Simulation summary

Q: What does r2SCAN give for monoclinic Sn4CrTi2 (C2/c)?
A: The E_form is -0.18 eV/atom.